harmonic transition-state theory on r2SCAN+rVV10//rev-vdW-DF2 gives the reaction Ru(Me-amd)* → Ru* + Me-amd* on Ru(0001) (Me-amd: N,N'-dimethylacetamidinate) (remark: the same calculation in rev-vdW-DF2 missed its lab check on barriers) a log10(k1/s⁻¹), forward step, T = 200 °C of 9.9, a log10(k1/s⁻¹), forward step, T = 300 °C of 10.4, a log10(k1/s⁻¹), forward step, T = 400 °C of 10.7 and a log10 of the site-normalized backward rate constant in s⁻¹ at unit coverages, 300 °C of 7.7.
DFT (r2SCAN) gives diffusion of interstitial Ni in CuAu-I ordered In₀.₅Ga₀.₅As (an ordered alloy, path: the lowest for long-range travel, charge 0) (remark: not checked against measurements) a migration barrier of 0.54 eV.
ωB97M-V//ωB97X-D3(BJ) gives gaseous SnH3Cl (name: chlorotrihydridotin) a tin 5p content of the orbital containing the added electron in the relaxed negative ion of 46 %, a chlorine 3p content of the orbital containing the added electron in the relaxed negative ion of 18 %, a tin 5s content of the orbital containing the added electron in the relaxed negative ion of 18 %, a hydrogen 1s content of the orbital containing the added electron in the relaxed negative ion of 14 % and an rms radius of the added electron's orbital at the anion equilibrium geometry of 2.2 Å.
HSE06//r2SCAN+rVV10 predicts that the reaction NH2(surface) + 1/2 Br2(g) → Br(surface) + 1/2 N2(g) + H2(g) on rearranged NH₂/NH-terminated amorphous Si₃N₄ after replacement of 1.7 NH₂/nm² with Br (1.16 nm² supercell) (remark: not checked against measurements; its edge-sharing tetrahedra may be unusually reactive; one patch of a glass that a learned potential made) has an average ΔE of reaction over the coverage range from zero to the present coverage of 0.17 eV.
r2SCAN+rVV10 predicts that a regular Hf-O bond near the interface of HfO2/nitrided SiO2 on Si(001) (1.1 Å into the amorphous SiO2 from interface 2, the first interface of SiO2 with HfO2, total charge 0, reaction: Hf-O + H2O → Hf-OH + H-O) (remark: one path at one site in one model; not checked against measurements) has a forward barrier height of 2.08 eV.
LDA on r2SCAN+rVV10 geometries gives a freestanding (100)-oriented Hf₀.₅Zr₀.₅O₂ thin film 4 cation layers thick, cut from the ferroelectric orthorhombic Pca2_1 phase (P ∥ c, alternating Hf/Zr planes, 2 H₂O(ads)/26 Å² on each face) (remark: the same calculation in r2SCAN+rVV10 missed its lab check) a specific surface energy (mean of both faces, relative to the crystal and free H2O at 0 K) of -0.42 J/m² and an adsorption energy per H₂O relative to the bare film (negative if favorable) of -1.763 eV.
DFT (r2SCAN) gives a defect pair of a H interstitial defect and S at the O position in α-quartz silicon dioxide (space group P3₂21) (charge -1, C1 symmetry, local vibrational mode: the only one, mainly a stretch of Si-H) a kinetic energy distribution (KED) fraction for the H atom in the defect of 0.97, a kinetic energy distribution (KED) fraction for one silicon atom 1.48 Å from the defect's hydrogen of 0.02 and a polar angle θ of the displacement relative to c (defect H) of 69 °.
DFT (r2SCAN) gives an O atom (bonded to 1 In, 1 Ga and 1 Zn; 3.88 Å from the defect) at an O vacancy (charge +2; the missing O was bonded to 2 In and 2 Zn; nearest metals Zn at 2.2 Å, Zn at 2.7 Å, In at 2.9 Å, Ga at 3.1 Å and Ga at 3.1 Å) in amorphous In-Ga-Zn oxide (In:Ga:Zn = 3:1:1) (remark: not checked against measurements; a learned potential made the glass; without the cell's charged background, about 0.2 eV higher per unit of positive charge; with the core hole its sign may differ) an initial-state oxygen 1s core-electron binding energy minus its mean value in the film without defects of -0.05 eV and a defect-induced initial-state shift in the O 1s binding energy of the same atom of -0.44 eV.
r2SCAN+rVV10 gives layered hexagonal (held flat) AlN with In on 16.7% of the cation sites (clamped to the wurtzite phase's (0001) plane at -2% biaxial strain, one quasi-random Al40In8N48 cell) (remark: not checked against measurements) a unit-cell dimension a of 3.109 Å and a unit-cell parameter c of 4.918 Å.
hybrid DFT (HSE06) gives In on Si's site next to interstitial Fe in diamond cubic Si (space group Fd-3m) (charge +1, spin 2, about Cs symmetry, nucleus: Fe with 9 Si at 2.41 to 2.85 Å and 1 In at 2.77 Å, part of the defect and with the most spin) an atomic spin population (Voronoi partitioning) of 3.110 electrons, a site-projected net spin of s character (PAW sphere) of 0.019 electrons, an integrated p spin density inside the atomic PAW sphere of 0.016 electrons and a d-projected spin magnetization within the atom's PAW sphere of 3.050 electrons.
RPBE//rev-vdW-DF2 predicts that the reaction PH* → H* + P* on Ni/Si-terminated NiSi(111) has an activation energy from the adsorbed reactant of 0.24 eV.
RPBE//rev-vdW-DF2 predicts that the reaction Ta((CH3)3CN)(N(CH3)2)3(NH3)* → Ta((CH3)3CN)(N(CH3)2)3(NH2)* + H* on N-terminated ε-TaN(10-11) (remark: further bonds break past the saddle) has an activation energy from the adsorbed reactant of 0.49 eV.
DFT-PBEsol predicts that rutile TiO₂ ((101) film strained 50% of the way to the lattice of SnO2, space group P1, the ideal rutile cell's axes) (remark: not checked against measurements) has a length of lattice vector a of 4.678 Å, a unit-cell dimension b of 4.681 Å, a c-axis length of 2.928 Å, a formula unit volume Vfu of 32.04 Å3 and a largest departure of a unit-cell angle from 90° of 1.9 °.
hybrid DFT (HSE06) predicts that Ru at the Al position in alpha-aluminium oxide (spin magnetic moments of 2 and 1 μB in charge states -3 and -4, respectively, metastable in charge state -3) (remark: one charge is never the lowest (negative U); an unsure charge correction; one vibration describes it poorly; from an extrapolated curve; such barriers missed their lab check, and real ones can be far lower) has a Marcus barrier for conduction-band electron capture by the -3 charge state of 0.55 eV and a hole capture barrier from Marcus theory (initial charge state -4) of 2.34 eV.
PBE0-D3(BJ)//ωB97X-D3(BJ) gives gaseous Mo(EtCp)(CO)(NO) (name: carbonyl(ethylcyclopentadienyl)(nitrosyl)molybdenum) an electronic energy difference (triplet minus singlet) of 0.22 eV.
r2SCAN+rVV10 gives an isolated slab with 3 metal-atom layers built from bulk non-polar Pbcn HfO₂ in the (101) orientation (indexed with a = 4.9 Å, b = 5.7 Å, c = 5.2 Å, no adsorbates) (remark: not checked against measurements; the film left that phase as it relaxed, and what it became depends on the search) an eff. coordination no., cation layer 1 from the surface, avg. of both faces of 4.8 and an eff. coordination no., cation layer 2 from the surface, avg. of both faces of 5.5.